Q: What does GGA-PBEsol give for a tellurium-on-chlorine substitution in Cs4F2ICl (P4/m) (on 1 of 4 sublattice sites)?
A: The lattice constant a is 8.503 Å, the lattice constant c is 4.019 Å, the mean distance from the doped site to its 8 nearest neighbours is 3.773 Å and the change in volume per atom is 3.966 %.

In the lab, undoped SiC (6H, P63mc) shows a band gap of 3.0 eV (300 K).
Task: estimate the r2SCAN+D4 result for Ga substituting for Si (3-fold site) in SiC (C2/m) (1 in 36).
Answer: calculated widest gap near the Fermi level 0.255 eV and calculated gap between filled and empty levels 0.000 eV

Task: estimate the SCAN result for a platinum-on-cobalt substitution in Hf2CoAuSn2 (R3m) (on 1 of 4 sublattice sites) (remark: doubtful: the cells may be in different spin or electronic states, so their differences needn't come from the stated change).
Answer: net spin moment of the cell 0.259 μB and largest spin moment on one atom 0.078 μB

Q: What does GGA-PBE give for a thin film exposing the (110) face of HfPd2 (~10 Å thick)?
A: The work function is 4.28 eV.

Task: estimate the GGA-PBE result for the (110) surface of Heusler compound CrRu2Si (t_film = 8.3 Å) (remark: not the ground state).
Answer: net moment 0.48 μB/atom

Task: estimate the PBEsol+D3 result for a nanosheet of Sn2SSe3 (Cm) (1 monolayer) (remark: doubtful).
Answer: electron affinity 5.28 eV

Task: estimate the SCAN result for a neutral hydrogen interstitial in GeSi2N4 (P2_1/m) (28-atom host supercell, chemical potentials taken from the elemental phases) (remark: doubtful: it includes the strain energy of another functional's geometry).
Answer: defect formation energy 3.05 eV

Task: estimate the r²SCAN result for Sr2TiPbO6 (P4mm).
Answer: mean electron mass 0.68 m_e

Task: estimate the r²SCAN result for Ir substituting for Ru in LaRu4P12 (Im-3) (1 in 8).
Answer: substitution energy -1.04 eV

Task: estimate the PBE+D3(BJ) result for Mo2WS5Se (P3m1).
Answer: lattice constant a 3.173 Å and lattice constant c 18.18 Å

Task: estimate the GGA-PBEsol result for ZrPtSi (F-43m).
Answer: lattice constant a 6.068 Å

Task: estimate the PET-OMAD-S (machine-learned potential) result for As substituting for Ge (next to 3 Ge and 1 Si) in Ge7Si5 (P1) (1 in 21).
Answer: substitution energy 0.40 eV

Experiment gives MnSi (P213) a formation enthalpy of -60.2 kJ/mol.
Q: What does GGA-PBE give for B20 manganese monosilicide (P2_13)?
A: The energy of formation is -0.47 eV/atom.

Q: What does DFT-LDA give for Hg substituting for Ga (4-fold site) in K2Ga3 (I4/mmm) (8.33% Hg)?
A: The lattice constant a is 6.003 Å, the lattice constant c is 14.24 Å, the mean distance from the doped site to its 4 nearest neighbours is 2.825 Å and the change in volume per atom is 1.176 %.

Q: What does rev-vdW-DF2 give for a neutral vacant tellurium site (next to 3 Nb) in NbWTe4 (P-6m2) (24-atom supercell) (remark: doubtful: a reported test of magnetic order or of stability may not show what is said of it)?
A: The largest shift of a host atom is 0.434 Å.

In the lab, InN (P63mc) shows an electron affinity of 5.8 eV (approximate).
Q: What does GGA-PBE give for the (10-10) surface of wurtzite InN (P63mc) (6.2 Å film)?
A: The electron affinity is 4.56 eV.